| formula | symmetry | method | result |
|---|---|---|---|
| orthorhombic ClF<sub>3</sub>PtRb<sub>2</sub> | Amm2 | DFT-r2SCAN | mean net atomic charge of Rb from Bader analysis 0.90 e; mean net atomic charge of Pt from Bader analysis 0.88 e; mean net atomic charge of Cl from Bader analysis -0.54 e; mean net atomic charge of F from Bader analysis -0.71 e |
| rhombohedral tungsten carbide (W<sub>9</sub>C<sub>4</sub>) | R32 | DFT-r2SCAN | mean net atomic charge of W from Bader analysis 0.78 e; mean net atomic charge of C from Bader analysis -1.76 e |
| La4RhPd | P4/mcc | DFT-r2SCAN | mean net atomic charge of La from Bader analysis 0.80 e; mean net atomic charge of Rh from Bader analysis -1.70 e; mean net atomic charge of Pd from Bader analysis -1.52 e |
| tetragonal Y-In-Ga compound Y<sub>5</sub>InGa<sub>2</sub> | I4/mcm | DFT-r2SCAN | mean net atomic charge of Y from Bader analysis 1.39 e; mean net atomic charge of In from Bader analysis -2.68 e; mean net atomic charge of Ga from Bader analysis -2.13 e |
| orthorhombic praseodymium lutetium oxide (PrLuO<sub>3</sub>) | Pnma | DFT-r2SCAN | mean net atomic charge of Pr from Bader analysis 2.17 e; mean net atomic charge of Lu from Bader analysis 2.16 e; mean net atomic charge of O from Bader analysis -1.44 e |
| Fe4GaAl3 | Pmmm | DFT-r2SCAN | mean net atomic charge of Fe from Bader analysis -0.65 e; mean net atomic charge of Ga from Bader analysis -0.70 e; mean net atomic charge of Al from Bader analysis 1.10 e |
| tetragonal Ni-Pd-Zn compound NiPd<sub>6</sub>Zn | P4/mmm | DFT-r2SCAN | mean net atomic charge of Ni from Bader analysis 0.39 e; mean net atomic charge of Pd from Bader analysis -0.16 e; mean net atomic charge of Zn from Bader analysis 0.57 e |
| monoclinic lanthanum osmium carbide (La<sub>7</sub>Os<sub>4</sub>C<sub>9</sub>) | C2/m | DFT-r2SCAN | mean net atomic charge of La from Bader analysis 1.58 e; mean net atomic charge of Os from Bader analysis -0.18 e; mean net atomic charge of C from Bader analysis -1.15 e |
| orthorhombic K<sub>2</sub>PtSTe | Imm2 | r²SCAN+rVV10 | mean net atomic charge of K from Bader analysis 0.79 e; mean net atomic charge of Pt from Bader analysis -0.25 e; mean net atomic charge of Te from Bader analysis -0.47 e; mean net atomic charge of S from Bader analysis -0.86 e |
| tetragonal Zr-Rh-Cu compound ZrRh<sub>2</sub>Cu | P4/mmm | DFT-r2SCAN | mean net atomic charge of Zr from Bader analysis 1.71 e; mean net atomic charge of Rh from Bader analysis -0.79 e; mean net atomic charge of Cu from Bader analysis -0.12 e |
| monoclinic Mg-Ag-Au compound MgAg<sub>4</sub>Au | C2/m | DFT-r2SCAN | mean net atomic charge of Mg from Bader analysis 1.59 e; mean net atomic charge of Ag from Bader analysis -0.22 e; mean net atomic charge of Au from Bader analysis -0.69 e |
| tetragonal Ca-Zn-Al compound CaZn<sub>3</sub>Al<sub>4</sub> | P4/mmm | DFT-r2SCAN | mean net atomic charge of Ca from Bader analysis 1.39 e; mean net atomic charge of Zn from Bader analysis -1.71 e; mean net atomic charge of Al from Bader analysis 0.94 e |
| monoclinic lithium copper palladium fluoride (LiCuPdF<sub>6</sub>) | Pc | r²SCAN+U | mean net atomic charge of Li from Bader analysis 0.92 e; mean net atomic charge of Cu from Bader analysis 1.46 e; mean net atomic charge of Pd from Bader analysis 1.63 e; mean net atomic charge of F from Bader analysis -0.67 e |
| CsCl-type FeV | - | DFT-r2SCAN | mean net atomic charge of V from Bader analysis 0.80 e; mean net atomic charge of Fe from Bader analysis -0.80 e |
| Te | R-3 | r²SCAN+rVV10 | mean net atomic charge of Te from Bader analysis 0.00 e |
| triclinic Cu<sub>2</sub>NbO<sub>24</sub>P<sub>6</sub>V<sub>3</sub> | P1 | r²SCAN+U | mean net atomic charge of Cu from Bader analysis 1.09 e; mean net atomic charge of Nb from Bader analysis 3.02 e; mean net atomic charge of V from Bader analysis 2.16 e; mean net atomic charge of P from Bader analysis 3.90 e; mean net atomic charge of O from Bader analysis -1.46 e |